Be1 Cr1 Te3 Tl1 in P21/m / r2SCAN+rVV10 / first-neighbor distance r(Be–Te) 2.42 Å / first-neighbor distance r(Cr–Te) 2.71 Å / first-neighbor distance r(Tl–Te) 3.35 Å
Pd1 Rh1 Ti2 in I4/mmm / r2SCAN / wavelength at the reflectance minimum 460 nm / reflectance at the dip 48 %
ordered Zr0.25Ti0.75Zn2 in P3m1 / r2SCAN / local magnetic moment on Zr 0.50 μ_B
Cr1 Nb1 Ru1 Ta1 in F-43m / r2SCAN / atomic volume 15 Å3/atom
Rh5 V1 Zn2 in I4/mmm / r2SCAN / orbital-resolved DOS at E_F for V 3d (eV⁻¹ per V atom) 0.92 / orbital-resolved DOS at E_F for Rh 4d (eV⁻¹ per Rh atom) 0.55 / orbital-resolved DOS at E_F for Zn 3d (eV⁻¹ per Zn atom) 0.017
Ag3 Ca4 Mg1 in P4/mmm / r2SCAN / atomic volume 26 Å3/atom
Cs4 Ge2 O7 Zn1 in P-1 / r2SCAN / atomic volume 22 Å3/atom
Co1 Ni6 Ta1 in P4/mmm / r2SCAN / absolute value of the spin moment μ_S at the Co site (SOC included) 2.15 μ_B
Cu3 In2 O16 P4 in P21/c / r2SCAN+U / mean Bader charge on copper atoms 1.32 e / mean Bader charge on indium atoms 2.13 e / mean Bader charge on phosphorus atoms 3.87 e / mean Bader charge on oxygen atoms -1.48 e
K2 Mo1 O6 P1 in Fmm2 / r2SCAN+U / conduction-band effective mass 8.20 m₀
Au2PdSn in P4/mmm / r2SCAN / real relative permittivity (n² − k²) at 633 nm -4.8 / ε″(633 nm) 12
TiTa2Mo6 in P-31m / r2SCAN / density of states at the Fermi energy 0.64 per eV per atom